{"formula": "m-HfO2", "case": "vacancy-Nb pair (Va_O–Nb_Hf), charge 0, spin 1/2, on the O site with 4 Hf at a mean 2.20 Å, about C1 symmetry, nucleus: O with 1 Nb at 2.04 Å and 2 Hf at 2.05 to 2.11 Å, 2.04 Å from the atom with the most spin", "xc": "DD-PBE0 on HSE06 geometries", "remark": "the sign means little, as η is near 1", "eQV_zz/h at the ¹⁷O nucleus [MHz]": 1.53}